aqueous cleavage of the Si-H bond of Si(OSiH3)3-H (a cluster model of silicon's native oxide) by HO2⁻ (keeping its O-O bond), 3 additional explicit water molecules, 1 M etchant, associative mechanism / B3LYP-D4/C-PCM (remark: this method missed its lab check) / free energy difference at 25 °C between the two points that fix the ωB97M-V barrier (upper minus lower) 48.4 kJ mol⁻¹
Ge–Si bond cleavage in Ge(SiH$_3$)(OH)$_2$-SiH$_3$ (a cluster model of SiGe) by F⁻ in aqueous solution, 3 additional explicit water molecules, 1 M etchant, associative mechanism / B3LYP-D4/C-PCM (remark: this method missed its lab check; ωB97M-V's barriers for Ge and SiGe are far above those from measured etch rates) / free energy difference at 25 °C between the two points that fix the ωB97M-V barrier (upper minus lower) 132.8 kJ mol⁻¹
water-induced splitting of the Si–N linkage of Si(NH$_2$)F$_2$-NH$_2$ (a molecular model of silicon nitride) in aqueous media, associative route in pure H₂O, 3 explicit waters in addition to the reactants / B3LYP-D4/C-PCM (remark: this method missed its lab check; ωB97M-V's Si-N barriers are far below those from measured etch rates) / free energy difference at 25 °C between the two points that fix the ωB97M-V barrier (upper minus lower) 37.8 kJ mol⁻¹
rupture of the silicon–carbon bond of the low-k organosilicate model compound SiF$_3$-CH$_3$ by the HF$_2$⁻ anion in an aqueous medium, 3 additional explicit water molecules, 1 M etchant, associative mechanism / B3LYP-D4/C-PCM (remark: this method missed its lab check) / free energy difference at 25 °C between the two points that fix the ωB97M-V barrier (upper minus lower) 136.0 kJ mol⁻¹
aqueous cleavage of the Al-N bond of [Al(OH)3-NH2]⁻ (a cluster model of AlN in an alkali) by HF with H3O⁺, 1 M pre-complexed etchant, +3 explicit H2O, new metal-ligand bond forms first / B3LYP-D4/C-PCM (remark: this method missed its lab check; the metal has fewer neighbors than in many solids, so may react far more easily than its film; the metal may hold too few waters; ωB97M-V's barriers on metals are below measured ones) / free energy difference at 25 °C between the two points that fix the ωB97M-V barrier (upper minus lower) 24.7 kJ mol⁻¹
aqueous cleavage of the Si-O bond of Si(OPO(OH)2)(OSiH3)2-OSiH3 (a cluster model of SiO2) by H3PO4, 3 additional explicit water molecules, 1 M etchant, associative mechanism / B3LYP-D4/C-PCM (remark: this method missed its lab check) / free energy difference at 25 °C between the two points that fix the ωB97M-V barrier (upper minus lower) 45.3 kJ mol⁻¹
Si-H bond cleavage in Si(GeH$_3$)$_2$F-H (SiGe cluster model) by aqueous OH⁻, 3 additional explicit water molecules, 1 M etchant, associative mechanism / B3LYP-D4/C-PCM (remark: this method missed its lab check) / free energy difference at 25 °C between the two points that fix the ωB97M-V barrier (upper minus lower) 49.5 kJ mol⁻¹
cleavage of the B–O bond in the borosilicate glass model cluster B(OH)F–OSi(OH)$_3$ by aqueous F⁻, 3 additional explicit water molecules, 1 M etchant, associative mechanism / B3LYP-D4/C-PCM (remark: this method missed its lab check; rough, as its top isn't a saddle) / free energy difference at 25 °C between the two points that fix the ωB97M-V barrier (upper minus lower) 92.5 kJ mol⁻¹
splitting of the Si–N linkage of Si(NHSiH$_3$)$_2$F-NHSiH$_3$ (a molecular model of silicon nitride) by a pair of HF molecules in aqueous media, explicit solvation by 3 extra waters, 1 molar etchant in preassociated form, associative channel / B3LYP-D4/C-PCM (remark: this method missed its lab check; ωB97M-V's Si-N barriers are far below those from measured etch rates) / free energy difference at 25 °C between the two points that fix the ωB97M-V barrier (upper minus lower) 47.6 kJ mol⁻¹
cleavage of the Si–Cl bond by water, assisted by H$_3$PO$_4$, in the Si(SiH$_3$)$_3$–Cl cluster model of halogen-etched silicon in aqueous solution, 3 additional explicit water molecules, 1 M etchant, associative mechanism / B3LYP-D4/C-PCM (remark: this method missed its lab check) / free energy difference at 25 °C between the two points that fix the ωB97M-V barrier (upper minus lower) 47.3 kJ mol⁻¹
aqueous cleavage of the Si-O bond of Si(OSiH3)2(CH3)-OSiH3 (a cluster model of a low-k organosilicate) by water (helped by H2PO4⁻), 3 additional explicit water molecules, 1 M etchant, associative mechanism / B3LYP-D4/C-PCM (remark: this method missed its lab check) / free energy difference at 25 °C between the two points that fix the ωB97M-V barrier (upper minus lower) 84.8 kJ mol⁻¹
the aqueous cleavage of the Si-Cl bond of Si(OSiH3)2(OH)-Cl (a cluster model of SiO2 with leftover Cl) by water (helped by HF), 3 further explicit waters, etchant at 1 mol/L, associative path / B3LYP-D4/C-PCM (remark: this method missed its lab check) / free energy difference at 25 °C between the two points that fix the ωB97M-V barrier (upper minus lower) 56.0 kJ mol⁻¹